According to ωB97X-D3(BJ), gaseous W(N(SiH3)2)Cl4 has a magnitude of the dipole moment of 4.29 D. According to ωB97X-D3(BJ), gaseous Rh(OOH)(CO)2 has a magnitude of the dipole moment of 2.19 D. At the scalar-relativistic r2SCAN level, an isolated neutral He–Os atom pair (for the lowest state found, signed by the polarity of the osmium end) shows a dipole moment at a separation of 0.1 Å of 0.01 D, a dipole moment at a separation of 0.125 Å of 0.02 D, a dipole moment at a separation of 0.15 Å of 0.03 D, a dipole moment at a separation of 0.2 Å of 0.08 D, a dipole moment at a separation of 0.25 Å of 0.13 D and a dipole moment at a separation of 0.3 Å of 0.21 D. According to PBE0-D3(BJ), gaseous Cr(CO)5(CNMe) (CNMe: methyl isocyanide) has a total dipole moment of 5.87 D, a HOMO level of -6.58 eV, a calculated energy difference between the LUMO and the HOMO of 5.77 eV, a zero-point correction of 239.7 kJ/mol, a S° at T = 298 K of 516 J/(mol K) and a harmonic wavenumber of the most intense infrared absorption of 2076 cm-1. According to ωB97M-V without VV10//ωB97X-D3(BJ), gaseous La(SH) (name: (sulfanyl)lanthanum) (remark: spin-contaminated) has a permanent electric dipole moment of 3.58 D. At the PBE0-D3(BJ) level, gaseous [Mo(NEtMe)4]2 shows a total dipole moment of 0.23 D, a HOMO level of -3.93 eV, a calculated energy difference between the LUMO and the HOMO of 3.57 eV, a zero-point correction of 2317.3 kJ/mol, a S° at T = 298 K of 1202 J/(mol K) and a harmonic wavenumber of the most intense infrared absorption of 2978 cm-1. According to ωB97M-V without VV10//ωB97X-D3(BJ), gaseous OH (name: hydroxyl radical) has a permanent electric dipole moment of 1.68 D. At the scalar-relativistic r2SCAN level, an isolated pair of neutral S and Tl atoms (lowest electronic state found, positive if the Tl end is positive) shows a dipole moment at a separation of 0.3 Å of 0.74 D, a dipole moment at a separation of 0.35 Å of 1.62 D, a dipole moment at a separation of 0.4 Å of 2.19 D, a dipole moment at a separation of 0.45 Å of 4.54 D, a dipole moment at a separation of 0.5 Å of 1.50 D and a dipole moment at a separation of 0.6 Å of -1.10 D. At the ωB97M-V without VV10//ωB97X-D3(BJ) level, gaseous TiI2 (name: titanium diiodide) shows a permanent electric dipole moment of 0.00 D. According to PBE0-D3(BJ), gaseous Ni(dmae)2 (dmae: 2-dimethylaminoethoxo) (remark: a ground state's spin is unsure) has a total dipole moment of 0.19 D, a HOMO level of -5.25 eV, a calculated energy difference between the LUMO and the HOMO of 5.05 eV, a zero-point correction of 766.5 kJ/mol, a S° at T = 298 K of 491 J/(mol K) and a harmonic wavenumber of the most intense infrared absorption of 3017 cm-1. According to rev-vdW-DF2, gaseous Co(C8H12)(C9H7) (C8H12 has SMILES CC1=C(C)C(C)=C1C, C9H7 has SMILES c1cc[c-]2cccc2c1) (from the crystal with space group P21, 2 formula units per primitive cell) has a dipole moment magnitude of 1.85 D, a lowest harmonic vibrational frequency of 4 cm-1 and an average Co-C bond distance of 2.023 angstrom. According to PBE0-D3(BJ), gaseous cyclo[CH(CH2CH3)CH2CH2CH2CH2CH2] has a dipole moment (magnitude) of 0.06 D, a HOMO energy of -8.13 eV, a calculated ε<sub>LUMO</sub> − ε<sub>HOMO</sub> of 8.01 eV, a vibrational zero-point energy of 595.7 kJ/mol and a standard-state entropy at 298 K of 375 J/(mol K).